Simulation summary

- monoclinic Sn$_2$GeSiO$_8$ (P2/m, monoclinic): rVV10 (remark: doubtful: it includes the strain energy of another functional's geometry) alloy formation enthalpy from the P2/m parent compounds Ge$_3$SiO$_8$ and Sn$_3$SiO$_8$ 21.05 meV atom⁻¹
- SnGe2SiO8 (Pm): BLYP (remark: doubtful: it includes the strain energy of another functional's geometry) alloy formation enthalpy from the P2/m parent compounds Ge$_3$SiO$_8$ and Sn$_3$SiO$_8$ 26.66 meV atom⁻¹